First-principles data

Q: What does r2SCAN give for a Zn atom (bonded to 4 O at 1.93 to 2.01 Å) (the lower in coupling of 2 such) in amorphous In-Zn oxide (In:Zn = 1:5) (defect-free, quenched sample 1) (remark: such values missed their lab check; a learned potential made the glass)?
A: The C_Q (e²qQ/h) of ⁶⁷Zn is -19.2 MHz and the η (EFG) is 0.74.

Q: What does r2SCAN give for a Zn atom (with a share of the trapped electrons; neighbours O at 1.97, 1.98 and 2.02 Å; nearest metal Zn at 2.34 Å; 3.72 Å from the defect) at interstitial H (charge -1; as a hydroxyl; nearest metals Zn at 2.4 Å, Zn at 2.5 Å, Ga at 2.8 Å, Ga at 2.9 Å and Zn at 2.9 Å) in amorphous indium gallium zinc oxide with an atomic ratio of In:Ga:Zn = 1:3:6 (remark: such values missed their lab check; a learned potential made the glass; it may ionize in a larger cell; metals trap two of the electrons, and in HSE06 such forms are almost never as stable as charge +1)?
A: The C_Q (e²qQ/h) of ⁶⁷Zn is 10.9 MHz and the η (EFG) is 0.78.

Task: estimate the r2SCAN result for a Zn atom (bonded to 4 O; 2.58 Å from the defect) at interstitial H (charge -1; as a hydroxyl; nearest metals Zn at 2.4 Å, Zn at 2.5 Å, Zn at 2.6 Å, In at 2.8 Å and Zn at 3.1 Å) in amorphous indium gallium zinc oxide with an atomic ratio of In:Ga:Zn = 1:1:2 (remark: such values missed their lab check; a learned potential made the glass; it may ionize in a larger cell; metals trap two of the electrons, and in HSE06 such forms are almost never as stable as charge +1).
Answer: C_Q (e²qQ/h) of ⁶⁷Zn -27.3 MHz and η (EFG) 0.13

Task: estimate the r2SCAN result for a Zn atom (bonded to 4 O; 2.99 Å from the defect) at interstitial H (charge +1; as a hydroxyl; nearest metals Zn at 2.3 Å, In at 2.3 Å, Zn at 2.4 Å, Ga at 2.7 Å and Zn at 3.0 Å) in amorphous indium gallium zinc oxide with an atomic ratio of In:Ga:Zn = 2:1:3 (remark: such values missed their lab check; a learned potential made the glass).
Answer: C_Q (e²qQ/h) of ⁶⁷Zn 17.6 MHz and η (EFG) 0.31

Task: estimate the LAK on r²SCAN geometries result for a Zn atom (neighbours O at 1.94, 2.01, 2.06, 2.10 and 2.22 Å; nearest metal Zn at 2.79 Å; 2.58 Å from the defect) at interstitial H (charge +1; as a hydroxyl; nearest metals Ga at 2.5 Å, Zn at 2.6 Å, Ga at 2.8 Å, Ga at 3.4 Å and Zn at 3.5 Å) in amorphous Ga-Zn-O with Ga:Zn = 5:1 (remark: such values missed their lab check; a learned potential made the glass; includes a lasting rearrangement of the glass).
Answer: C_Q (e²qQ/h) of ⁶⁷Zn 13.8 MHz and η (EFG) 0.62

Q: What does HSE06 on r²SCAN geometries give for a Zn atom (bonded to 4 O at 1.90 to 2.01 Å) in amorphous indium gallium zinc oxide with an atomic ratio of In:Ga:Zn = 2:1:2 (defect-free, melt-quenched sample 1) (remark: such values missed their lab check; a learned potential made the glass)?
A: The C_Q (e²qQ/h) of ⁶⁷Zn is -22.9 MHz.

Q: What does LAK on r²SCAN geometries give for a Zn atom (bonded to 4 O at 1.91 to 2.03 Å) in InGaZnO4 (amorphous, low density, 5.53 g/cm³) (defect-free, melt-quenched sample 3) (remark: such values missed their lab check; a learned potential made the glass)?
A: The C_Q (e²qQ/h) of ⁶⁷Zn is -23.2 MHz.

Q: What does r²SCAN with semicore states give for a Zn atom (bonded to 4 O at 1.93 to 2.06 Å) (the higher in coupling of 2 such) in amorphous Ga-Zn-O with Ga:Zn = 1:5 (defect-free, melt-quenched sample 1) (remark: such values missed their lab check; a learned potential made the glass)?
A: The C_Q (e²qQ/h) of ⁶⁷Zn is 21.7 MHz.

Task: estimate the r2SCAN result for a Zn atom (bonded to 5 O at 2.01 to 2.20 Å) in amorphous In-Zn-O with In:Zn = 2:1 (defect-free, melt-quenched sample 2) (remark: such values missed their lab check; a learned potential made the glass).
Answer: C_Q (e²qQ/h) of ⁶⁷Zn -7.2 MHz and η (EFG) 0.58

Q: What does LAK on r²SCAN geometries give for a Zn atom (bonded to 5 O at 1.99 to 2.10 Å) in amorphous indium gallium zinc oxide with an atomic ratio of In:Ga:Zn = 5:1:6 (defect-free, melt-quenched sample 3) (remark: such values missed their lab check; a learned potential made the glass)?
A: The C_Q (e²qQ/h) of ⁶⁷Zn is 23.4 MHz.

Q: What does LAK on r²SCAN geometries give for a Zn atom (bonded to 4 O; to 5 O without the defect; 2.63 Å from the defect) at an O vacancy holding one H (charge -1; as H on metal; the missing O was bonded to 1 In, 2 Ga and 1 Zn; nearest metals Zn at 1.5 Å, Ga at 1.8 Å, Ga at 2.1 Å, Zn at 2.6 Å and In at 3.6 Å) in amorphous indium gallium zinc oxide with an atomic ratio of In:Ga:Zn = 2:3:1 (remark: such values missed their lab check; a learned potential made the glass; metals trap two of the electrons, and in HSE06 such forms are almost never as stable as charge +1)?
A: The C_Q (e²qQ/h) of ⁶⁷Zn is 35.5 MHz.

Q: What does HSE06 on r²SCAN geometries give for a Zn atom (bonded to 4 O; to 3 O without the defect; 2.80 Å from the defect) at an O vacancy holding one H (charge +1; as H on metal; the missing O was bonded to 1 In and 3 Zn; nearest metals Zn at 1.9 Å, In at 2.1 Å, Zn at 2.3 Å, Zn at 2.8 Å and Zn at 3.2 Å) in amorphous In-Zn-O with In:Zn = 1:3 (remark: such values missed their lab check; a learned potential made the glass)?
A: The C_Q (e²qQ/h) of ⁶⁷Zn is -37.0 MHz.

Q: What does HSE06 on r²SCAN geometries give for a Zn atom (bonded to 4 O at 1.92 to 2.05 Å) in amorphous In-Ga-Zn oxide (In:Ga:Zn = 3:1:2) (defect-free, quenched sample 6) (remark: such values missed their lab check; a learned potential made the glass)?
A: The C_Q (e²qQ/h) of ⁶⁷Zn is -18.2 MHz.

Q: What does LAK on r²SCAN geometries give for a Zn atom (with a share of the trapped electrons; neighbours O at 1.96, 2.09 and 2.19 Å; nearest metal Ga at 2.57 Å; 1.72 Å from the defect) at an O vacancy (charge 0; the missing O was bonded to 1 In, 1 Ga and 2 Zn; nearest metals Ga at 1.6 Å, Zn at 1.7 Å, In at 2.4 Å, Zn at 2.6 Å and Zn at 3.3 Å) in amorphous indium gallium zinc oxide with an atomic ratio of In:Ga:Zn = 1:1:4 (remark: such values missed their lab check; a learned potential made the glass)?
A: The C_Q (e²qQ/h) of ⁶⁷Zn is -24.8 MHz and the η (EFG) is 0.70.

Task: estimate the r2SCAN result for a Zn atom (bonded to 4 O; 3.57 Å from the defect) at an O vacancy holding one H (charge +1; as H on metal; the missing O was bonded to 2 Ga and 2 Zn; nearest metals Zn at 1.6 Å, Zn at 1.9 Å, Ga at 3.1 Å, Zn at 3.1 Å and Ga at 3.2 Å) in amorphous Ga-Zn-O with Ga:Zn = 1:1 (remark: such values missed their lab check; a learned potential made the glass; includes a lasting rearrangement of the glass).
Answer: C_Q (e²qQ/h) of ⁶⁷Zn 15.1 MHz and η (EFG) 0.68

Task: estimate the LAK on r²SCAN geometries result for a Zn atom (bonded to 5 O; 2.69 Å from the defect) at interstitial H (charge +1; as a hydroxyl; nearest metals In at 2.4 Å, In at 2.6 Å, Ga at 2.6 Å, Ga at 2.6 Å and Zn at 2.7 Å) in amorphous In-Ga-Zn oxide (In:Ga:Zn = 3:2:1) (remark: such values missed their lab check; a learned potential made the glass).
Answer: C_Q (e²qQ/h) of ⁶⁷Zn 19.9 MHz

Task: estimate the r²SCAN with semicore states result for a Zn atom (bonded to 4 O at 1.87 to 2.03 Å) in amorphous indium gallium zinc oxide with an atomic ratio of In:Ga:Zn = 1:3:2 (defect-free, melt-quenched sample 5) (remark: such values missed their lab check; a learned potential made the glass).
Answer: C_Q (e²qQ/h) of ⁶⁷Zn -17.4 MHz

Q: What does r2SCAN give for a Zn atom (bonded to 4 O; 3.21 Å from the defect) at an O vacancy holding one H (charge +1; as H on metal; the missing O was bonded to 3 In and 1 Zn; nearest metals In at 1.9 Å, Zn at 2.0 Å, In at 2.5 Å, In at 3.1 Å and Zn at 3.5 Å) in amorphous In-Ga-Zn oxide (In:Ga:Zn = 4:2:3) (remark: such values missed their lab check; a learned potential made the glass)?
A: The C_Q (e²qQ/h) of ⁶⁷Zn is 14.4 MHz and the η (EFG) is 0.55.

Q: What does LAK on r²SCAN geometries give for a Zn atom (bonded to 4 O; 3.94 Å from the defect) at an O vacancy (charge 0; the missing O was bonded to 2 In and 1 Zn; nearest metals In at 1.7 Å, Zn at 2.0 Å, In at 2.2 Å, In at 3.1 Å and Zn at 3.8 Å) in amorphous In-Zn-O with In:Zn = 1:1 (remark: such values missed their lab check; a learned potential made the glass)?
A: The C_Q (e²qQ/h) of ⁶⁷Zn is 28.5 MHz.

Q: What does LAK on r²SCAN geometries give for a Zn atom (bonded to 5 O at 1.92 to 2.30 Å) in amorphous Ga-Zn-O with Ga:Zn = 1:2 (defect-free, melt-quenched sample 2) (remark: such values missed their lab check; a learned potential made the glass; the sign means little, as η is near 1)?
A: The C_Q (e²qQ/h) of ⁶⁷Zn is 15.6 MHz.

Q: What does HSE06 on r²SCAN geometries give for a Zn atom (bonded to 4 O; 3.25 Å from the defect) at an O vacancy (charge +2; the missing O was bonded to 4 In; nearest metals In at 2.3 Å, In at 2.5 Å, In at 2.6 Å, In at 2.7 Å and Zn at 3.2 Å) in amorphous In-Zn oxide (In:Zn = 5:1) (remark: such values missed their lab check; a learned potential made the glass; the sign means little, as η is near 1)?
A: The C_Q (e²qQ/h) of ⁶⁷Zn is 18.1 MHz.

Task: estimate the r2SCAN result for a Zn atom (bonded to 5 O; 3.74 Å from the defect) at interstitial H (charge -1; as H on metal; nearest metals In at 1.9 Å, In at 1.9 Å, Ga at 2.7 Å, Zn at 3.0 Å and Zn at 3.0 Å) in amorphous indium gallium zinc oxide with an atomic ratio of In:Ga:Zn = 3:1:1 (remark: such values missed their lab check; a learned potential made the glass; usually not the lowest form at this charge; includes a lasting rearrangement of the glass).
Answer: C_Q (e²qQ/h) of ⁶⁷Zn -20.8 MHz and η (EFG) 0.41